- AsIn3Se6 (#2), Ge at the As position (GeAs): r²SCAN+rVV10 with HSE06 band edges (remark: further charges may be stable) transition level above valence band (+1/-1) 0.63 eV, transition level below conduction band (+1/-1) 0.78 eV
- Pd3Rb2Se4 (#70), Pd self-interstitial (Pd_i): r²SCAN+rVV10 with HSE06 band edges (remark: further charges may be stable) transition level above valence band (+1/0) 0.18 eV, transition level below conduction band (+1/0) 1.45 eV